| formula | symmetry | method | remark | alloy formation enthalpy from the Pm-3m parent compounds ScF₃ and YF₃ [meV/atom] |
|---|---|---|---|---|
| YScF6 | Fm-3m | r2SCAN | doubtful: it includes the strain energy of another functional's geometry | -2.630 |